Calculated properties

We ran transition-state theory on RPBE with r²SCAN+rVV10's prefactor on a rhenium adatom on zinc (0001) (remark: the same calculation in r2SCAN+rVV10 missed its lab check on barriers; functionals disagree on its spin) and found that its Γ_hop per path in the easiest direction at 25 °C is 5.2e-06 s⁻¹, its Γ_hop per path in the easiest direction at 100 °C is 0.021 s⁻¹, its Γ_hop per path in the easiest direction at 250 °C is 270 s⁻¹ and its Γ_hop per path in the easiest direction at 400 °C is 52000 s⁻¹. When an isolated W adatom on Al(111) under 3% biaxial tensile strain is calculated with transition-state theory on PBEsol (remark: not checked against measurements; functionals disagree on its spin; the prefactor is assumed, and may be tenfold off), the Γ_hop per path in the easiest direction at 25 °C is 1.5 s⁻¹, the Γ_hop per path in the easiest direction at 100 °C is 650 s⁻¹, the Γ_hop per path in the easiest direction at 250 °C is 710000 s⁻¹ and the Γ_hop per path in the easiest direction at 400 °C is 3.6e+07 s⁻¹. When a single W adatom on Ag(111) under 3% of biaxial tension is calculated with transition-state theory on RPBE with r²SCAN+rVV10's prefactor (remark: not checked against measurements; only a scale, as the barrier is under 3 kT), the Γ_hop per path in the easiest direction at 25 °C is 5.5e+11 s⁻¹, the Γ_hop per path in the easiest direction at 100 °C is 6.3e+11 s⁻¹, the Γ_hop per path in the easiest direction at 250 °C is 7.4e+11 s⁻¹ and the Γ_hop per path in the easiest direction at 400 °C is 8.1e+11 s⁻¹. When a single Ta adatom on Ir(111) under 1.5% of biaxial compression is calculated with transition-state theory on PBEsol with r²SCAN+rVV10's prefactor (remark: not checked against measurements), the Γ_hop per path in the easiest direction at 25 °C is 1200 s⁻¹, the Γ_hop per path in the easiest direction at 100 °C is 92000 s⁻¹, the Γ_hop per path in the easiest direction at 250 °C is 1.2e+07 s⁻¹ and the Γ_hop per path in the easiest direction at 400 °C is 1.9e+08 s⁻¹. When a single P adatom on 1L-MoSe2 is calculated with transition-state theory on PBEsol with r²SCAN+rVV10's prefactor (remark: the same calculation in r2SCAN+rVV10 missed its lab check on barriers), the Γ_hop per path in the easiest direction at 25 °C is 1.4e+08 s⁻¹, the Γ_hop per path in the easiest direction at 100 °C is 8.8e+08 s⁻¹, the Γ_hop per path in the easiest direction at 250 °C is 7e+09 s⁻¹ and the Γ_hop per path in the easiest direction at 400 °C is 2.2e+10 s⁻¹. When an isolated Co adatom on 2 ML of pseudomorphic Ti on Ta(110) is calculated with transition-state theory on r²SCAN+rVV10 with PBEsol's prefactor (remark: not checked against measurements; functionals disagree on its spin; the added element's arrangement is assumed), the Γ_hop per path in the easiest direction at 25 °C is 1.8e+07 s⁻¹, the Γ_hop per path in the easiest direction at 100 °C is 1.9e+08 s⁻¹, the Γ_hop per path in the easiest direction at 250 °C is 2.9e+09 s⁻¹ and the Γ_hop per path in the easiest direction at 400 °C is 1.3e+10 s⁻¹. We ran transition-state theory on r²SCAN+rVV10 on a phosphorus adatom on rhenium (0001) (remark: this method missed its lab check on barriers) and found that its Γ_hop per path in the easiest direction at 25 °C is 1.4e+09 s⁻¹, its Γ_hop per path in the easiest direction at 100 °C is 7e+09 s⁻¹, its Γ_hop per path in the easiest direction at 250 °C is 4.4e+10 s⁻¹ and its Γ_hop per path in the easiest direction at 400 °C is 1.2e+11 s⁻¹. We ran transition-state theory on PBEsol on an isolated Au adatom on Rh(111) under 3% biaxial compressive strain (remark: not checked against measurements) and found that its Γ_hop per path in the easiest direction at 25 °C is 9.8e+09 s⁻¹ and its Γ_hop per path in the easiest direction at 100 °C is 2.5e+10 s⁻¹.